Simulation summary

Crystal; Space group; Method; Result
Be1 Ir1 Mn2 Pd2; P4/mmm; r2SCAN meta-GGA; bulk modulus B_0 171 GPa
Al20 Cu3 Sb21; P1; HSE06 hybrid DFT; "theoretical direct gap E_g^dir 1.34 eV; theoretical E_gap with SO coupling 1.00 eV"